DFT results

## InRh2Sn in P4/mmm, No. 123
r2SCAN results
mean atomic volume: 16.7 A^3/atom

## AuClCs3H in P21/m, No. 11
r2SCAN+rVV10 results
EFG tensor eigenvalue Vzz for H: -0.027 ×10²¹ V/m²
asymmetry parameter η of the H EFG tensor: 0.87
abs(CQ) for H: 0.0019 MHz
highest H NQR frequency: 0.0018 MHz
EFG tensor eigenvalue Vzz for Cl: 0.16 ×10²¹ V/m²
asymmetry parameter η of the Cl EFG tensor: 0.42

## ClSeZr in Pmmn, No. 59
r2SCAN+rVV10 results
absorptive part of the interband relative permittivity at 0.5 eV: 3.0
absorptive part of the interband relative permittivity at 0.75 eV: 0.95
absorptive part of the interband relative permittivity at 1 eV: 0.62
absorptive part of the interband relative permittivity at 1.25 eV: 0.66
absorptive part of the interband relative permittivity at 1.5 eV: 0.36
absorptive part of the interband relative permittivity at 2 eV: 0.69

## H5NdOs in Cmcm, No. 63
r2SCAN results
energy separation between the two highest valence bands: 0.04 eV